compound & system & functional & remark & result \\
\hline
single interstitial Na atom in a-W2C & relaxed from the largest voids, mean over sites & RPBE on r²SCAN geometries & the same calculation in r2SCAN missed its lab check; a learned potential made the glass; the glass settled further at some sites; single hops understate the barrier to diffusion & lowest barrier for a single hop 2.05 eV; solution energy at the saddle point of the lowest-barrier hop, relative to bulk Na 4.74 eV \\
single interstitial Ir atom in a-W36Si14N50 & relaxed from the largest voids, mean over sites & r²SCAN & this method missed its lab check; a learned potential made the glass; other atoms move most in some hops; the glass settled further at some sites; single hops understate the barrier to diffusion & lowest barrier for a single hop 1.23 eV; solution energy at the saddle point of the lowest-barrier hop, relative to bulk Ir 1.86 eV \\
an extra Ir atom in amorphous Mo2C & relaxed from the largest voids, mean over sites & PBEsol on r²SCAN geometries & the same calculation in r2SCAN missed its lab check; a learned potential made the glass; other atoms move most in some hops; single hops understate the barrier to diffusion & lowest barrier for a single hop 2.25 eV; solution energy at the saddle point of the lowest-barrier hop, relative to bulk Ir 3.01 eV \\
single interstitial Mo atom in a-Ru50Ti50 & relaxed from the largest voids, mean over sites & RPBE on r²SCAN geometries & the same calculation in r2SCAN missed its lab check; a learned potential made the glass; single hops understate the barrier to diffusion & lowest barrier for a single hop 1.15 eV \\
single interstitial Re atom in a-W2N & relaxed from the largest voids, mean over sites & r²SCAN & this method missed its lab check; a learned potential made the glass; the glass settled further at some sites; single hops understate the barrier to diffusion & lowest barrier for a single hop 1.93 eV; solution energy at the saddle point of the lowest-barrier hop, relative to bulk Re 2.87 eV \\
single interstitial Ir atom in a-TaC & relaxed from the largest voids, mean over sites & r²SCAN & this method missed its lab check; a learned potential made the glass; the glass settled further at some sites; other atoms move most in some hops; single hops understate the barrier to diffusion & lowest barrier for a single hop 2.01 eV; solution energy at the saddle point of the lowest-barrier hop, relative to bulk Ir 1.27 eV \\
an extra Sn atom in amorphous TaC & relaxed from the largest voids, mean over sites & r²SCAN & this method missed its lab check; a learned potential made the glass; the glass settled further at some sites; some hops don't start from their lowest state; single hops understate the barrier to diffusion & lowest barrier for a single hop 2.33 eV; solution energy at the saddle point of the lowest-barrier hop, relative to bulk Sn 3.82 eV \\
single interstitial Ru atom in a-TaB2 & relaxed from the largest voids, mean over sites & RPBE on r²SCAN geometries & the same calculation in r2SCAN missed its lab check; a learned potential made the glass; single hops understate the barrier to diffusion & lowest barrier for a single hop 1.73 eV; solution energy at the saddle point of the lowest-barrier hop, relative to bulk Ru 1.94 eV \\
an extra Ge atom in amorphous Ti37Al27C36 & relaxed from the largest voids, mean over sites & PBEsol on r²SCAN geometries & the same calculation in r2SCAN missed its lab check; a learned potential made the glass; other atoms move most in some hops; single hops understate the barrier to diffusion & lowest barrier for a single hop 0.99 eV; solution energy at the saddle point of the lowest-barrier hop, relative to bulk Ge 1.20 eV \\
single interstitial La atom in a-TaN & relaxed from the largest voids, mean over sites & PBEsol on r²SCAN geometries & the same calculation in r2SCAN missed its lab check; a learned potential made the glass; other atoms move most in some hops; some hops end in hardly any well; single hops understate the barrier to diffusion & lowest barrier for a single hop 2.48 eV; solution energy at the saddle point of the lowest-barrier hop, relative to bulk La 1.77 eV \\
an extra Sn atom in amorphous Ru37Ta37N26 & relaxed from the largest voids, mean over sites & r²SCAN & this method missed its lab check; a learned potential made the glass; other atoms move most in some hops; single hops understate the barrier to diffusion & lowest barrier for a single hop 2.33 eV; solution energy at the saddle point of the lowest-barrier hop, relative to bulk Sn 4.22 eV \\
single interstitial Al atom in a-Ni50Ta50 & relaxed from the largest voids, mean over sites & r²SCAN & this method missed its lab check; a learned potential made the glass; single hops understate the barrier to diffusion & lowest barrier for a single hop 1.13 eV \\
single interstitial Mo atom in a-W4N & relaxed from the largest voids, mean over sites & PBEsol on r²SCAN geometries & the same calculation in r2SCAN missed its lab check; a learned potential made the glass; other atoms move most in some hops; single hops understate the barrier to diffusion & lowest barrier for a single hop 1.65 eV; solution energy at the saddle point of the lowest-barrier hop, relative to bulk Mo 2.45 eV \\
single interstitial W atom in a-Ta40W35Si25 & relaxed from the largest voids, mean over sites & PBEsol on r²SCAN geometries & the same calculation in r2SCAN missed its lab check; a learned potential made the glass; some hops end in hardly any well; other atoms move most in some hops; the glass settled further at some sites; single hops understate the barrier to diffusion & lowest barrier for a single hop 1.23 eV; solution energy at the saddle point of the lowest-barrier hop, relative to bulk W 2.60 eV \\
an extra Ir atom in amorphous Ru46W28N26 & relaxed from the largest voids, mean over sites & PBEsol on r²SCAN geometries & the same calculation in r2SCAN missed its lab check; a learned potential made the glass; some hops don't start from their lowest state; single hops understate the barrier to diffusion & lowest barrier for a single hop 1.36 eV; solution energy at the saddle point of the lowest-barrier hop, relative to bulk Ir 2.20 eV \\
an extra Ag atom in amorphous Ta50Si20N30 & relaxed from the largest voids, mean over sites & PBEsol on r²SCAN geometries & the same calculation in r2SCAN missed its lab check; a learned potential made the glass; the glass settled further at some sites; single hops understate the barrier to diffusion & lowest barrier for a single hop 2.01 eV; solution energy at the saddle point of the lowest-barrier hop, relative to bulk Ag 3.03 eV \\